Formula  Symmetry  System  Theory  Remark  Result
amorphous 2:2:1 indium-gallium-zinc oxide  -  O atom (neighbours Zn at 1.94 Å (which has 4 O), Ga at 1.98 Å (5 O), Ga at 2.00 Å (5 O), In at 2.36 Å (6 O)), pristine, quenched model 4, 1 eV broadening, energies calibrated against the measured ZnO peak  r2SCAN with a full core hole  such values missed their lab check; a learned potential made the glass  O K-edge absorption onset at a cross section of 0.25 Mb 532.80 eV; center of mass of the O K-edge XAS spectrum between 528 and 548 eV 538.43 eV; O K-edge XAS peak position (only peak) 534.9 eV
CaIr₂B₂  Fddd, #70  r2SCAN-relaxed structure, a < b < c  r2SCAN + SOC  -  ρλ along the a axis at constant λ 50.7 ×10⁻¹⁶ Ω m²; (ρ₀λ)_b, constant mean free path 27.1 ×10⁻¹⁶ Ω m²; (ρ₀λ)_c, constant mean free path 67.7 ×10⁻¹⁶ Ω m²; ratio λ/⟨σ⟩ of mean free path to direction-averaged conductivity (constant λ) 42.0 ×10⁻¹⁶ Ω m²
beta-silicon nitride  -  Fe interstitial defect, q = +1, S = 3/2, without phonon–carrier scattering, n_def = 1×10²⁰ cm⁻³  r2SCAN + T-matrix and Boltzmann transport  this method missed its lab check on dopants that give free carriers; the defect's scattering is probably a little low; leaves out scattering by the defect's spin or reorientation; this method makes the pure crystal's conductivity far too high  mean defect-induced phonon scattering rate at 2 THz 0.91 ns⁻¹; mean defect-induced phonon scattering rate at 3 THz 9.9 ns⁻¹; mean defect-induced phonon scattering rate at 4 THz 290 ns⁻¹; mean defect-induced phonon scattering rate at 6 THz 8.3 ns⁻¹; mean defect-induced phonon scattering rate at 8 THz 14 ns⁻¹; mean defect-induced phonon scattering rate at 12 THz 28 ns⁻¹
aqueous Si-Ge scission with HF as the etching species (Si(GeH₃)₂F-GeH₃ cluster for SiGe)  -  microsolvated by 3 extra waters, 1 mol/L etchant, associative route  LC-ωPBE-D3(BJ)/SMD//B3LYP-D4  this method missed its lab check; ωB97M-V's barriers for Ge and SiGe are far above those from measured etch rates  Δ‡G at 25 °C (greatest increase from the reactants or any preceding local minimum) 95.2 kJ/mol; log10 of the Eyring rate constant per bond (s⁻¹) at 25 °C and 1 M etchant -3.9
monoclinic zirconia  P2₁/c, #14  Ru replacing Zr, spin magnetic moments of 3 and 2 μB in charge states +1 and 0, respectively  r2SCAN  -  configuration-coordinate difference ΔQ between the q = +1 and q = 0 equilibrium geometries 1.39 amu^½ Å; maximum atomic displacement between charge states +1 and 0 0.14 angstrom
amorphous InGaZnO₄ with a surface OH density of 6.9 nm⁻²  -  surface Ga atom (bonded to 3 O, and to O of the adsorbate; 1.2 Å below the adsorbate-free surface's top heavy atom) beside reacted MeOH (split into CH3O (on Ga) and H (on O)), surface concentration Γ = 0.86 nm⁻²  HSE06 ΔSCF on r2SCAN+rVV10 geometries  its lab check passed, but had no case like this; one small patch, and a learned potential made the glass; the surface is metastable, as it has a lower form; other products may be lower  Ga 2p3/2 core-level shift with respect to the substrate line 0.37 eV
amorphous-phase Si₂N₂O  -  reaction Si-O + HBr → Si-Br + H-O of one molecule with one Si-O bond, one typical bond, r = 1.63 Å, θ(Si–O–Si) = 135°, nearest neighbors of attacked Si: 2 O and 2 N, of leaving O: 2 Si  rev-vdW-DF2 on r2SCAN+rVV10 geometries  not checked against measurements; a learned potential made the glass  initial-state energy (molecule next to the bond) referenced to the free gas and the bare glass 3.27 eV
α-quartz silica  P3₂21, #154  defect pair of Ga replacing Si and P replacing Si, charge -1, spin 1/2, about C1 symmetry, nucleus: Ga with 4 O at 1.79 to 1.83 Å, part of the defect, 3.14 Å from the atom with the most spin  HSE06  this charge is never the stable one  e²qQ/h for ⁶⁹Ga 12.2 MHz; asymmetry parameter of the electric-field-gradient (EFG) tensor 0.65; Voronoi spin population of the atom 0.000 electrons
S at the (11-21)[1-100] symmetric tilt grain boundary in hcp Ru  -  substituting for Ru on the boundary plane, one solute atom per 0.84 nm²  r2SCAN  this method missed its lab check  E_seg relative to a substitutional site in bulk Ru (negative if bound) -1.17 eV
diamond cubic silicon  Fd3̄m, #227  defect pair of substitutional N and a C interstitial defect, energetically preferred configuration in each charge state  HSE06  -  change in defect formation energy at -1.5% volumetric strain under hydrostatic deformation, charge state -1, Fermi level at the VBM -217 meV; change in defect formation energy at +1.5% volumetric strain under hydrostatic deformation, charge state -1, Fermi level at the VBM 208 meV; strain-induced change in formation energy of the defect in charge state -1 with the Fermi level at the valence band maximum, most favourable orientation, (001) biaxial strain of -2% -858 meV; strain-induced shift in formation energy for the lowest-energy defect orientation, uniaxial stress along [110], -1% strain, q = -1, EF = E_VBM -306 meV; strain-induced shift in formation energy for the lowest-energy defect orientation, uniaxial stress along [110], +1% strain, q = -1, EF = E_VBM -24 meV
In-Ga-O in the amorphous phase (In:Ga at. ratio 1:5)  -  Ga atom (bonded to 4 O; 3.89 Å from the defect) at an O vacancy holding one H (charge +1; as H on metal; the missing O was bonded to 3 Ga; nearest metals Ga at 2.0 Å, Ga at 2.2 Å, Ga at 2.7 Å, Ga at 3.0 Å and Ga at 3.3 Å)  r2SCAN  not checked against measurements; a learned potential made the glass; includes a lasting rearrangement of the glass; without the cell's charged background, about 0.2 eV higher per unit of positive charge; with the core hole its sign may differ  initial-state Ga 1s binding energy relative to the average for gallium in the defect-free film 0.19 eV; change in the atom's initial-state Ga 1s binding energy on introducing the defect 0.11 eV
CH₃NCH₂_ads → CH₃NCH_ads + H_ads on silicon-terminated NiSi₂(111)  -  -  RPBE//rev-vdW-DF2  not checked against measurements  ΔrE for separately adsorbed species 0.38 eV
HfO₂ in the polar orthorhombic Pca2_1 structure with Sc replacing 6.25% of the cations and O vacancies on 1.56% (compensating) and 3.12% (uncompensated) of the O sites  -  unstressed, one Hf₃₀Sc₂O₆₁ special quasi-random structure, single-domain, long axis labelled 1, positive 3 along the polarization relative to the fluorite parent phase  r2SCAN  not checked against measurements  elastic modulus C44 88 GPa; elastic modulus C55 83 GPa; elastic modulus C66 120 GPa
free pair of neutral rubidium and cadmium atoms  -  pair potential normalized to the Coulomb repulsion of the bare nuclei, lowest electronic state obtained  scalar-relativistic r2SCAN  not checked against measurements  screening function at r = 1.3 Å 0.00314; screening function at r = 1.4 Å 0.00234; screening function at r = 1.5 Å 0.00176; screening function at r = 1.6 Å 0.00133; screening function at r = 1.8 Å 0.000784; screening function at r = 2 Å 0.000483
OH-terminated amorphous HfO₂ (6.7 OH nm⁻²)  -  reaction O-H* + Ru(EtCp)2 → O-Ru(EtCp)* + EtCpH (Ru(EtCp)2 = bis(ethylcyclopentadienyl)ruthenium) at a full inhibitor layer of butylphosphonic acid (bound by BuPO3H2 + OH* → PC4H10O3* + H2O; 3.3 per nm²), less one molecule per cell,, supercell area 1.19 nm², p_gas = 10 Pa  transition-state theory on optB88-vdW//r2SCAN+rVV10  not checked against measurements; an unconfirmed saddle; one patch of a glass that a learned potential made; with estimated vibrations  Arrhenius activation energy of the reaction from the adsorbed state at 250 °C 1.94 eV; log10 of the rate constant from the adsorbed state in s⁻¹ at 250 °C -6.4; lg(k_rev/s⁻¹), T = 250 °C 12.2; log10 of the probability of reaction per gas-surface collision at 250 °C -10.0
c-C(CH₃)CH₂CH₂CHCH/Rh(111)  -  -  rev-vdW-DF2  this method missed its lab check  formation energy with CH₄(g) and H₂(g) as reference states 4.01 eV